Calculated properties

Compound & Symmetry & Case & Functional & Result \\
\hline
cubic Sn1 Zr3 & Fm$\bar{3}$m, No. 225 & +4.5% uniaxial strain along [111] & SevenNet-0 (machine-learned potential) & strain energy 8.327 meV atom⁻¹; uniaxial tensile stress (negative in compression) 2.543 GPa \\
hexagonal Na1 Nb1 S2 & P6$_3$/mmc, No. 194 & -2.25% biaxial strain in the (0001) plane & PET-MAD-S 1.6 (machine-learned potential) & strain energy 11.86 meV atom⁻¹; half-trace of the in-plane stress tensor (compression negative) -4.786 GPa \\
trigonal Au1 Cu1 Sn2 & P$\bar{3}$m1, No. 164 & -1.5% uniaxial strain along [1-100] & revPBE+D3(BJ) & strain energy 0.538 meV atom⁻¹; uniaxial tensile stress (negative in compression) -0.663 GPa \\
rhombohedral Ga1 In3 P3 Sb1 & R3m, No. 160 & -0.5% biaxial strain in the (0001) plane & DFT (LDA) & strain energy 0.556 meV atom⁻¹; half-trace of the in-plane stress tensor (compression negative) -0.661 GPa \\
GeBi2S2Te2 & - & sheet, +1.5% biaxial strain in its plane & DFT-PBEsol & strain energy 3.504 meV atom⁻¹; mean in-plane 2D stress (positive = tensile) 1.747 N/m \\
rhombohedral ordered SnS$_{0.2}$Se$_{0.8}$ & R$\bar{3}$m, No. 166 & +1% biaxial strain in the (0001) plane & DFT-PBEsol & strain energy 1.195 meV atom⁻¹; half-trace of the in-plane stress tensor (compression negative) 0.765 GPa \\
monoclinic Al1 Ga1 In2 N4 & Pc, No. 7 & +1.6% biaxial strain in the (001) plane & PET-OMat-S+D3(BJ) (machine-learned potential) & strain energy 7.152 meV atom⁻¹; half-trace of the in-plane stress tensor (compression negative) 5.286 GPa \\
tetragonal O4 Si1 Zr1 & P4/nbm, No. 125 & +4.5% shear strain between [100] and [001] & DFT-r2SCAN & strain energy 7.642 meV atom⁻¹; shear stress τ 5.528 GPa \\
hexagonal Hg1 S1 & P6$_3$mc, No. 186 & +2.25% biaxial strain in the (0001) plane, other dimensions held & PBEsol+D3(BJ) & strain energy 10.76 meV atom⁻¹; half-trace of the in-plane stress tensor (compression negative) 3.011 GPa \\
ε-TaN & P$\bar{6}$2m, No. 189 & +1.6% uniaxial strain along [0001], other dimensions held & MACE-MPA-0 (machine-learned potential) & strain energy 4.303 meV atom⁻¹; uniaxial tensile stress (negative in compression) 7.454 GPa \\
Fe3PbSn & R-3m & +3.6% shear strain between [0001] and [1-100] & SevenNet-l3i5 (machine-learned potential) & strain energy 1.613 meV atom⁻¹; shear stress τ 0.844 GPa \\
tetragonal ordered Cd$_{0.2}$Mg$_{0.8}$O & I$\bar{4}$m2, No. 119 & -2.4% biaxial strain in the (001) plane & SCAN & strain energy 4.512 meV atom⁻¹; half-trace of the in-plane stress tensor (compression negative) -2.460 GPa \\